First-principles data

α-quartz SiO2(10-10) with 7.6 vicinal silanols per nm², band of the Si-O stretch of OH bonded to Si (one mode per cell) at the reacting site before the step O-H* + SiMe3(NMe2) → O-SiMe3* + HNMe2, 1.3 nm² cell
functional: HSE06-D3(BJ)
remark: not checked against measurements; less sure, as it couples to atoms that were held
infrared intensity I_⊥ (per cell, field perpendicular to the surface plane): 47 km/mol